Computed values

formula, case, theory, remark, minimum energy thermochemically required for the reaction at 0 K [eV]
gas-phase dissociative electron attachment e⁻ + WO(OMe) → W(OMe) + O⁻, -, r2SCAN-D4//ωB97X-D3(BJ), not checked against measurements; a ground state's spin is unsure, 6.66
gas-phase dissociative ionization e⁻ + SnMe2(OH) → SnMe2⁺ + OH + 2 e⁻, -, ωB97M-V//ωB97X-D3(BJ), not checked against measurements, 10.47
the gas-phase dissociative ionization e⁻ + Ir(C5Me5)(cod) → Ir(C5Me5)⁺ + cod + 2 e⁻, "cod: 1,5-cyclooctadiene", ωB97M-V//ωB97X-D3(BJ), not checked against measurements, 10.86
gas-phase EI fragmentation LaBr2(NH2) + e⁻ → [LaBr(NH2)]⁺ + Br + 2e⁻, -, PBE0-D3(BJ)//ωB97X-D3(BJ), not checked against measurements, 10.09
gas-phase dissociative ionization e⁻ + RhCp(C4H6) → Rh(C4H6)⁺ + Cp + 2 e⁻, ligand: butadiene, PBE0-D3(BJ)//ωB97X-D3(BJ), not checked against measurements, 10.52
the gas-phase dissociative electron attachment e⁻ + SnBr → Sn + Br⁻, -, PBE0-D3(BJ)//ωB97X-D3(BJ), not checked against measurements; an atom's spin-orbit lowering may be too small, 0.14
gas-phase dissociative electron attachment e⁻ + Ir(allyl)(CO) → Ir(allyl)⁻ + CO, -, r2SCAN-D4//ωB97X-D3(BJ), not checked against measurements, 2.09
the gas-phase ion-pair formation e⁻ + Si(OEt)3 → Si(OEt)2⁻ + OEt⁺ (rearranged) + e⁻, -, ωB97M-V//ωB97X-D3(BJ), not checked against measurements, 9.18
the gas-phase dissociative ionization e⁻ + SeO2(OH) → SeO(OH)⁺ + O + 2 e⁻, -, ωB97M-V//ωB97X-D3(BJ), not checked against measurements, 11.47
the gas-phase ion-pair formation e⁻ + MoCp2(OMe) → MoCp(OMe)⁺ + Cp⁻ + e⁻, -, PBE0-D3(BJ)//ωB97X-D3(BJ), not checked against measurements, 7.25
gas-phase electron-impact dissociative ionization TiOF + e⁻ → F⁺ + TiO + 2e⁻, -, B2GP-PLYP-D3(BJ)//ωB97X-D3(BJ), not checked against measurements, 23.16
dissociative electron capture by gaseous NHF2 to give NF2⁻ and atomic hydrogen, -, ωB97M-V//ωB97X-D3(BJ), not checked against measurements, 2.00
gas-phase dissociative electron attachment e⁻ + AlMe(tBu) → AlMe + tBu⁻, -, CCSD(T)//ωB97X-D3(BJ), not checked against measurements, 1.34
dissociative electron capture by gaseous SiClBr to give SiBr⁻ and atomic chlorine, -, CCSD(T)//ωB97X-D3(BJ), not checked against measurements, 2.99
fragmentation of gaseous RuCl2(OH) into RuCl2 and OH⁻ upon electron capture, -, CCSD(T)//ωB97X-D3(BJ), not checked against measurements; a ground state's spin is unsure, 0.68
the gas-phase dissociative ionization e⁻ + W(C2H4)(CO)4 → W(C2H4)(CO)3 + CO⁺ + 2 e⁻, -, PBE0-D3(BJ)//ωB97X-D3(BJ), not checked against measurements, 16.03
gas-phase ion-pair formation e⁻ + MoCp2H → MoCp2⁺ + H⁻ + e⁻, -, ωB97M-V//ωB97X-D3(BJ), not checked against measurements, 7.71
gas-phase dissociative electron attachment e⁻ + ScH(NHMe)2 → Sc(NHMe)2⁻ + H, -, B2GP-PLYP-D3(BJ)//ωB97X-D3(BJ), not checked against measurements, 2.48
gas-phase ion-pair process e⁻ + IrF2(OH) → IrF2⁺ + OH⁻ + e⁻, -, PBE0-D3(BJ)//ωB97X-D3(BJ), not checked against measurements, 11.47
gas-phase ion-pair formation e⁻ + Ru(EtCp)Me(CO) → RuMe(CO)⁺ + EtCp⁻ + e⁻, -, ωB97M-V//ωB97X-D3(BJ), not checked against measurements, 9.56
gas-phase dissociative ionization e⁻ + Ta(NtBu)(NH2)3 → Ta(NtBu)(NH2)2 + NH2⁺ + 2 e⁻, -, B2GP-PLYP-D3(BJ)//ωB97X-D3(BJ), not checked against measurements, 15.55
gas-phase dissociative ionization e⁻ + Hacac → CH3C(CH)OH + CH3CO⁺ + 2 e⁻, parent molecule: acetylacetone (enol), B2GP-PLYP-D3(BJ)//ωB97X-D3(BJ), this method's mean absolute error is over its lab check's limit, 11.61
gas-phase EI fragmentation TaO(OH)3 + e⁻ → [Ta(OH)3]⁺ + O + 2e⁻, -, r2SCAN-D4//ωB97X-D3(BJ), not checked against measurements, 14.44
gas-phase dissociative ionization e⁻ + SeMe(iPr) → SeMe⁺ + iPr + 2 e⁻, -, PBE0-D3(BJ)//ωB97X-D3(BJ), not checked against measurements, 11.23
gas-phase dissociative electron attachment e⁻ + Ti(OtBu)2 → Ti(OtBu) + OtBu⁻, -, r2SCAN-D4//ωB97X-D3(BJ), not checked against measurements; a ground state's spin is unsure, 3.50
gas-phase electron-impact dissociative ionization TiCl3(OH) + e⁻ → Cl⁺ + TiCl2(OH) + 2e⁻, -, PBE0-D3(BJ)//ωB97X-D3(BJ), not checked against measurements, 16.85
ion-pair production in the gas phase (e + SiFI2 → SiFI⁺ + I⁻ + e), -, CCSD(T)//ωB97X-D3(BJ), not checked against measurements, 7.80
ion-pair production in the gas phase (e + SiOFBr → SiOF⁺ + Br⁻ + e), -, CCSD(T)//ωB97X-D3(BJ), not checked against measurements, 10.41
gas-phase dissociative ionization e⁻ + PtMe2 → PtMe + CH3⁺ + 2 e⁻, -, PBE0-D3(BJ)//ωB97X-D3(BJ), "not checked against measurements; includes a large, rough spin-orbit shift", 12.66
"reaction CH2FCHF2(g) + e⁻ → CH2FCHF⁻(g, weakly bound fragment complex) + F(g)", "parent molecule: 1,1,2-trifluoroethane", ωB97M-V//ωB97X-D3(BJ), not checked against measurements, 2.96
gas-phase dissociative electron attachment e⁻ + MgH(OMe) → MgH⁻ + OCH3, -, CCSD(T)//ωB97X-D3(BJ), not checked against measurements, 3.40
gas-phase dissociative ionization e⁻ + MoEtCl3 → MoCl3 + C2H5⁺ + 2 e⁻, -, B2GP-PLYP-D3(BJ)//ωB97X-D3(BJ), not checked against measurements, 10.38